Calculated properties

In3AlN4 in R3m, +1.6% biaxial strain in the (0001) plane / PBE / a: 3.508 Å / c-axis length: 33.83 Å / mass density: 5.906 g cm⁻³ / avg. NN distance rNN: 2.086 Å / min. Al–1NN distance: 1.878 Å / longest Al–neighbour distance in the first coordination sphere: 2.090 Å
Y2CdTe4 in Fd-3m, at 1.5 GPa / LDA / a: 12.16 Å / mass density: 5.913 g cm⁻³ / avg. NN distance rNN: 2.801 Å / mean bond length between the Te site and its 4 nearest neighbours: 2.922 Å